First-principles data

crystal & symmetry & case & theory & remark & energy relative to the unstrained cell [meV/atom] & mean in-plane stress, positive in tension [GPa] \\
\hline
rutile GeO$_2$ & P4$_2$/mnm & (001) biaxial strain, ε = +2.4% & PET-OMAD-S (machine-learned potential) & - & 11.04 & 7.305 \\
TiCo & Pm$\bar{3}$m & (001) biaxial strain, ε = -1.5% & MEAM (force field) & not the ground state & 5.533 & -4.644 \\